We ran r²SCAN on the (111) surface of ZrRuIr2 in P4/mmm and found that its surface formation energy is 2.40 J/m^2.
When Ba5Hf2S11(001) in P1 is calculated with r2SCAN+rVV10, the surface formation energy is 0.30 J/m^2.
When the (110) surface of Cu3PSe4 in I-42m is calculated with r2SCAN+rVV10 (remark: may be polar), the surface formation energy is 0.50 J/m^2.
We ran r²SCAN on As2HgO6(10-10) in P-31m and found that its surface formation energy is 0.77 J/m^2.
When CsTe3Y2(01-12) in P-3m1 is calculated with r2SCAN+rVV10, the surface formation energy is 0.43 J/m^2.
We ran r²SCAN on AgFO2Ti(001) in Ima2 and found that its surface formation energy is 0.80 J/m^2.
When Ag3GdIr3NaO32S8(201) in C2 is calculated with r²SCAN (remark: may be polar), the surface formation energy is 0.56 J/m^2.
We ran r2SCAN+U+rVV10 on brannerite-type magnesium metavanadate(001) and found that its surface formation energy is 0.79 J/m^2.
When the (111) surface of Ba3ZnO4 in Cmm2 is calculated with r²SCAN (remark: perhaps lowered by a distortion), the surface formation energy is 0.60 J/m^2.
We ran r²SCAN on Co2PSi(100) in P2_1/c (spin polarization neglected) and found that its surface formation energy is 2.24 J/m^2.
When C14 zirconium dialuminide(10-13) in P6_3/mmc is calculated with r²SCAN, the surface formation energy is 1.83 J/m^2.
When Cd16InPTe31Zn15(11-1) in Cm is calculated with r²SCAN, the surface formation energy is 0.29 J/m^2.
We ran r²SCAN on N8Sr2Zr5(20-1) in C2/m and found that its surface formation energy is 0.81 J/m^2.
When the (001) surface of HgMoO4 in C2/c is calculated with r²SCAN, the surface formation energy is 0.45 J/m^2.
We ran r²SCAN on CPaSi2V2(001) in I4/mmm and found that its surface formation energy is 1.42 J/m^2.
We ran GGA-PBEsol on Au3CuTi4(121) in Pmm2 and found that its surface formation energy is 1.79 J/m^2.